[r²SCAN] (10-10) Ti3SnN2 surface [P6_3/mmc]: work function = 3.35 eV
[vdW-DF3-opt2] (111) YAlC surface [Cmcm]: work function = 3.80 eV